Simulation summary

## copper monoxide (CuO) (space group P4_2/mmc)
MS1 results
density of states within about 0.4 eV of the Fermi energy: 0.564 states/eV per atom